DFT results

When SrYbZn2O2S2 (P3m1) is calculated with r²SCAN, the average QTAIM charge of Sr is 1.55 e, the average QTAIM charge of Yb is 1.63 e, the average QTAIM charge of Zn is 1.01 e, the average QTAIM charge of O is -1.42 e and the average QTAIM charge of S is -1.19 e.

When Ac2ClF5 (Immm) is calculated with r²SCAN, the average QTAIM charge of Ac is 2.47 e, the average QTAIM charge of Cl is -0.81 e and the average QTAIM charge of F is -0.83 e.

We ran r²SCAN on WMn3Pd12 (P4/mmm) and found that its average QTAIM charge of W is 1.17 e, its average QTAIM charge of Mn is 0.95 e and its average QTAIM charge of Pd is -0.34 e.

We ran r2SCAN+U on Ra2GdUO6 (Fm-3m) and found that its average QTAIM charge of Ra is 1.62 e, its average QTAIM charge of Gd is 2.12 e, its average QTAIM charge of U is 2.76 e and its average QTAIM charge of O is -1.35 e.

We ran r²SCAN on Nd2Co3Ga9 (Cmcm) and found that its average QTAIM charge of Nd is 1.37 e, its average QTAIM charge of Co is -0.51 e and its average QTAIM charge of Ga is -0.13 e.

We ran r²SCAN on Sc3AgN (Imma) and found that its average QTAIM charge of Sc is 1.54 e, its average QTAIM charge of Ag is -2.57 e and its average QTAIM charge of N is -2.04 e.

We ran r²SCAN on Ti8GeBi2 (C2/m) and found that its average QTAIM charge of Ti is 0.55 e, its average QTAIM charge of Ge is -1.61 e and its average QTAIM charge of Bi is -1.38 e.

We ran r²SCAN on ScMgNiRh (P4mm) and found that its average QTAIM charge of Sc is 1.52 e, its average QTAIM charge of Mg is 1.56 e, its average QTAIM charge of Ni is -1.39 e and its average QTAIM charge of Rh is -1.69 e.

When CrTh3N6 (Cmc2_1) is calculated with r²SCAN, the average QTAIM charge of Cr is 1.79 e, the average QTAIM charge of Th is 2.50 e and the average QTAIM charge of N is -1.55 e.

When Zr2AsP (R3m) is calculated with r²SCAN, the average QTAIM charge of Zr is 1.66 e, the average QTAIM charge of As is -1.46 e and the average QTAIM charge of P is -1.85 e.

When Na3Bi2VSe6 (C2/m) is calculated with r2SCAN+rVV10, the average QTAIM charge of Na is 0.85 e, the average QTAIM charge of Bi is 1.18 e, the average QTAIM charge of V is 1.45 e and the average QTAIM charge of Se is -1.06 e.

We ran r²SCAN on DySnGe (Cmcm) and found that its average QTAIM charge of Dy is 1.50 e, its average QTAIM charge of Sn is -0.50 e and its average QTAIM charge of Ge is -1.00 e.

We ran r2SCAN+rVV10 on C12H22Br2MgN10O6 (P-1) and found that its average QTAIM charge of Mg is 1.78 e, its average QTAIM charge of C is 0.36 e, its average QTAIM charge of O is -1.30 e, its average QTAIM charge of N is -0.64 e, its average QTAIM charge of H is 0.44 e and its average QTAIM charge of Br is -0.73 e.

We ran r²SCAN on PuCdPN (R-3m) and found that its average QTAIM charge of Pu is 2.00 e, its average QTAIM charge of Cd is 0.55 e, its average QTAIM charge of P is -1.07 e and its average QTAIM charge of N is -1.49 e.

When La4CuO7 (C2/m) is calculated with r²SCAN, the average QTAIM charge of La is 2.10 e, the average QTAIM charge of Cu is 0.97 e and the average QTAIM charge of O is -1.34 e.

We ran r²SCAN on ThFe4P2 (Pnnm) and found that its average QTAIM charge of Th is 1.76 e, its average QTAIM charge of Fe is 0.19 e and its average QTAIM charge of P is -1.25 e.

We ran r²SCAN on VGa12Al6 (R-3) and found that its average QTAIM charge of V is 0.23 e, its average QTAIM charge of Ga is -0.33 e and its average QTAIM charge of Al is 0.61 e.

We ran r2SCAN+rVV10 on C2H5N4O3PZn (P21/c) and found that its average QTAIM charge of Zn is 1.40 e, its average QTAIM charge of C is 1.82 e, its average QTAIM charge of P is 3.67 e, its average QTAIM charge of O is -1.52 e, its average QTAIM charge of N is -1.38 e and its average QTAIM charge of H is 0.28 e.

We ran r²SCAN on Ca4AgAu3 (Pmm2) and found that its average QTAIM charge of Ca is 1.39 e, its average QTAIM charge of Ag is -1.16 e and its average QTAIM charge of Au is -1.47 e.

When RbFe(SO4)2 (P-3) is calculated with r2SCAN+U, the average QTAIM charge of Rb is 0.92 e, the average QTAIM charge of Fe is 2.08 e, the average QTAIM charge of S is 4.11 e and the average QTAIM charge of O is -1.40 e.

When YSe2S (Cmcm) is calculated with r2SCAN+rVV10, the average QTAIM charge of Y is 1.97 e, the average QTAIM charge of Se is -0.30 e and the average QTAIM charge of S is -1.36 e.

When NbV3C2As2 (P3m1) is calculated with r²SCAN, the average QTAIM charge of Nb is 1.46 e, the average QTAIM charge of V is 1.35 e, the average QTAIM charge of C is -1.79 e and the average QTAIM charge of As is -0.97 e.

When ludwigite Ni2MnO2(BO3) is calculated with r2SCAN+U, the average QTAIM charge of Ni is 1.36 e, the average QTAIM charge of Mn is 1.83 e, the average QTAIM charge of B is 2.41 e and the average QTAIM charge of O is -1.39 e.

When Zr4NbFe5 (P4/mmm) is calculated with r²SCAN, the average QTAIM charge of Zr is 1.23 e, the average QTAIM charge of Nb is 0.74 e and the average QTAIM charge of Fe is -1.13 e.